Calculated properties

With HSE06 at r2SCAN's lattice, we obtain for N on O's site next to Ti on Mg's site in MgO [Fm-3m] (charge +1, C4v symmetry, local vibrational mode: the only one, mainly a stretch of Ti-N) (remark: its lab check passed, but had no case like this) a wave number within the harmonic approximation of 848 1/cm.
With r2SCAN+rVV10, we obtain for the band of the O-H stretch of hydrogen-bonded OH bonded to two Al and Hf (2 modes per cell) at the reacting site before the step O-H* + O-Hf(OH)3* → (O)2Hf(OH)2* + H2O (earlier: HfCl4 binds at O-H and loses Cl as HCl, then H2O replaces the grafted group's Cl with OH, releasing HCl (three times)) on hydroxylated α-Al2O3(0001), with 15.3 bridging OH per nm² (1.4 nm² cell) (remark: such values missed their lab check in r2SCAN+rVV10) a harmonic band position averaged over modes with intensities as weights of 3442 1/cm and a harmonic frequency with H replaced by D of 2506 1/cm.
With PBEsol at r2SCAN's lattice, we obtain for a complex of an interstitial H atom and an interstitial H atom in sphalerite (ZnS) (charge 0, D2d symmetry, local vibrational mode: the 3rd highest of 4, mainly a rattling of the whole H2 molecule) a harmonic wavenumber for a supercell of 64 lattice sites with single-k-point sampling of 637 1/cm.
Calculations on a complex of a W vacancy and a C atom occupying a S lattice site in 2H-WS2 [P63/mmc] (2H polytype, at the measured lattice, charge -2, C1 symmetry, local vibrational mode: the highest of 4) with HSE06 yield a wave number within the harmonic approximation of 817 1/cm.
With PBEsol, we obtain for the band of the Si-O stretch of OH bonded to Si (the lower in wavenumber of 2 such; one mode per cell) at the reacting site before the step O-H* + O-Si(nPr)Cl2* → (O)2Si(nPr)Cl* + HCl (earlier: Si(nPr)Cl3 binds at O-H and loses Cl as HCl) on amorphous SiO2 with a surface OH density of 4.1 nm⁻² (cell area 1.5 nm²) (remark: such values missed their lab check in r2SCAN+rVV10; one small patch, and a learned potential made the glass) a wave number (harmonic) of 907 1/cm.
Calculations on the band of the rock of CH3 bonded to N (mixed with the antisymmetric N-C stretch of CH3 bonded to N; the 3rd highest in wavenumber of 3 such; 6 modes per cell) at the reacting site after the step N-H* + Hf(NMe2)4 → N-Hf(NMe2)3* + HNMe2 on AlN(10-10) passivated with one NH2 group on every outermost Al and one H atom on every outermost N (cell area 0.9 nm²) with rev-vdW-DF2 (remark: the product may have lower forms) yield a harmonic band position averaged over modes with intensities as weights of 1053 1/cm.
With r2SCAN, we obtain for Al on Y's site next to Zr on Y's site in cubic Y2O3 [Ia-3] (charge +2, C1 symmetry, local vibrational mode: the only one found about its light atoms, mainly a stretch of O-Al) (remark: its lab check passed, but had no case like this; may lie within the host's longitudinal optical band) a wave number within the harmonic approximation of 626 1/cm.
Calculations on the band of the N-H stretch of hydrogen-bonded NH bonded to two Si (one mode per cell) at the reacting site before the step O-H* + Hf(NMe2)4 → O-Hf(NMe2)3* + HNMe2 on β-Si3N4(0001) surface terminated with 6.0 OH and 6.0 NH per nm² (cell area 1.5 nm²) with rev-vdW-DF2 (remark: such values missed their lab check in r2SCAN+rVV10) yield a wave number (harmonic) of 3279 1/cm.
Calculations on the band of the Ir-C stretch of CH3 bonded to Al and Ir (one mode per cell) at the reacting site before the step Cl* + AlMe2* → AlMe2Cl (earlier: AlMe2Cl monomer dissociates at its bond to Cl) on uncovered (111) face of iridium (cell area 1.0 nm²) with PBEsol (remark: such values missed their lab check in r2SCAN+rVV10) yield a wave number (harmonic) of 451 1/cm.
With PBEsol at r2SCAN's lattice, we obtain for a complex of an interstitial H atom and a Ta atom occupying a Hf lattice site in ferroelectric orthorhombic HfO2 (charge -1, C1 symmetry, local vibrational mode: the 3rd highest of 3) a wave number within the harmonic approximation of 940 1/cm.
With PBEsol, we obtain for the band of the antisymmetric deformation of CH3 bonded to N (mixed with the umbrella of CH3 bonded to N; the lower in wavenumber of 2 such; 2 modes per cell) at the reacting site after the step SiMe3(NMe2) → SiMe3* + NMe2* on GaN(10-10) (bare) (cell area 1.0 nm²) (remark: the product may have lower forms) a harmonic band position averaged over modes with intensities as weights of 1362 1/cm.
Calculations on a complex of an interstitial H atom and a B atom occupying a Be lattice site in wurtzite BeO [P63mc] (charge -4, C1 symmetry, local vibrational mode: the highest of 2, mainly a stretch of B-H) with HSE06 at r2SCAN's lattice (remark: the structure may be metastable in r2SCAN) yield a wave number within the harmonic approximation of 2878 1/cm.
With HSE06 at r2SCAN's lattice, we obtain for a complex of a native C interstitial and an As atom occupying a Si lattice site in 4H-SiC [P63mc] (4H polytype, charge 0, Cs symmetry, local vibrational mode: the 2nd highest of 2, mostly of atoms other than the defect's C, in a phonon gap) (remark: its lab check passed, but had no case like this) a wave number within the harmonic approximation of 725 1/cm.
With rev-vdW-DF2, we obtain for the band of the bend of OH bonded to Si (5 modes per cell) at the reacting site before the step O-H* + SiMe3(NMe2) → O-SiMe3* + HNMe2 on Si(111) slab bearing a single chemisorbed OH on every top-layer atom (cell area 1.2 nm²) (remark: an idealized termination) a harmonic band position averaged over modes with intensities as weights of 914 1/cm.
With rev-vdW-DF2, we obtain for the band of the skeletal bend at CH bonded to two C and Ru (mixed with the antisymmetric Ru-C stretch of CH bonded to two C and Ru; the 3rd highest in wavenumber of 4 such; 2 modes per cell) at the reacting site after the step RuCp2 → C10H9Ru* + H* (RuCp2 dissociates at a C-H bond of a ring) on uncovered (0001) face of ruthenium (cell area 1.0 nm²) (remark: such values missed their lab check in r2SCAN+rVV10; the product may have lower forms) a harmonic band position averaged over modes with intensities as weights of 587 1/cm.
Calculations on the band of the antisymmetric Hf-Cl stretch of Cl bonded to Hf (mixed with the antisymmetric In-O stretch of OH bonded to three In; the lower in wavenumber of 2 such; one mode per cell) at the reacting site after the step O-H* + HfCl4 → O-HfCl3* + HCl on hydroxyl-terminated bixbyite In2O3(111) with 3.4 bridging OH groups per square nanometer (cell area 1.8 nm²) with PBEsol (remark: such values missed their lab check in r2SCAN+rVV10; the product may have lower forms; less sure, as it couples to atoms that were held) yield a wave number (harmonic) of 293 1/cm.
With RPBE at r2SCAN's lattice, we obtain for a complex of an O atom occupying an As lattice site and an O atom occupying an As lattice site in AlAs (charge +2, C2v symmetry, local vibrational mode: the 3rd highest of 10 found about its light atoms, shared by the defect's O and O) (remark: further local modes may be missing) a harmonic wavenumber for a supercell of 64 lattice sites with single-k-point sampling of 464 1/cm.
With rev-vdW-DF2, we obtain for the band of the bend of OH bonded to two Zn (the highest in wavenumber of 3 such; one mode per cell) at the reacting site before the step O-MoO2Cl* + H2O → O-MoO2(OH)* + HCl (earlier: MoO2Cl2 binds at O-H and loses Cl as HCl) on amorphous InGaZnO4 with a surface OH density of 6.9 nm⁻² (cell area 1.2 nm²) (remark: such values missed their lab check in r2SCAN+rVV10; one small patch, and a learned potential made the glass) a wave number (harmonic) of 972 1/cm.
With RPBE at r2SCAN's lattice, we obtain for P on Si's site next to interstitial F in zinc-blende SiGe [F-43m] (an ordered alloy, charge 0, Cs symmetry, local vibrational mode: the highest of 7, mostly of atoms other than the defect's F and P) a harmonic wavenumber for a supercell of 64 lattice sites with single-k-point sampling of 426 1/cm.
With rev-vdW-DF2, we obtain for the band of the skeletal bend at Mo bonded to Cl, two O and S (one mode per cell) at the reacting site after the step S-H* + MoO2Cl2 → S-MoO2Cl* + HCl on Ge(100)-(2×1):H,SH (one of each per dimer, SH at the same end of every dimer in a row) (cell area 1.3 nm²) (remark: the product may have lower forms) a wave number (harmonic) of 298 1/cm.
With r2SCAN, we obtain for a complex of a Si atom occupying a Ga lattice site and an O atom occupying an As lattice site in GaAs (charge +2, Cs symmetry, local vibrational mode: the 4th highest of 4) a wave number within the harmonic approximation of 329 1/cm, a harmonic wavenumber for ²⁸Si → ³⁰Si isotopic substitution at the Si atom of the defect of 322 1/cm and a harmonic LVM frequency with the defect's ¹⁶O replaced by ¹⁸O of 325 1/cm.
With RPBE at r2SCAN's lattice, we obtain for a complex of an interstitial H atom and an interstitial H atom in alpha-quartz GeO2 (charge 0, C2 symmetry, local vibrational mode: the 2nd highest of 5, a rattling of H2 mixed with its rotation, which is far from harmonic, in a phonon gap) (remark: its lab check passed, but had no case like this) a wave number within the harmonic approximation of 753 1/cm.
With r2SCAN, we obtain for a complex of an interstitial H atom and a S substitutional in diamond (C) (charge +1, C3v symmetry, local vibrational mode: the highest of 2, mainly a stretch of S-H) a wave number within the harmonic approximation of 3166 1/cm, a harmonic wavenumber with deuterium substituted for the hydrogen atom of the defect of 2267 1/cm and a vibrational frequency in the harmonic approximation with one sulfur-32 atom 1.27 Å from the defect's hydrogen replaced by sulfur-34 of 3164 1/cm.